| Crystal | Symmetry | Theory | Result |
|---|---|---|---|
| Y$_{6}$AlSn | P4/mmm, no. 123 | PET-OMAD-S (machine-learned potential) | elastic stiffness constant C$_{44}$ 40.43 GPa; Poisson's ratio ν$_{H}$ in the Hill approximation 0.226; longitudinal wave velocity of the polycrystalline aggregate 4.225 km s⁻¹; transverse elastic wave velocity in the polycrystal 2.515 km s⁻¹; Debye temperature derived from elastic moduli 278.0 K |
| Ta$_{2}$Nb$_{2}$CN | P$\bar{3}$m1, no. 164 | PBEsol | ρλ perpendicular to the c-axis 12.20 10⁻¹⁶ Ω m²; out-of-plane (c-axis) ρλ product 10.43 10⁻¹⁶ Ω m²; Poisson's ratio ν$_{H}$ in the Hill approximation 0.289; longitudinal wave velocity of the polycrystalline aggregate 6.071 km s⁻¹; transverse elastic wave velocity in the polycrystal 3.305 km s⁻¹; Debye temperature derived from elastic moduli 460.8 K |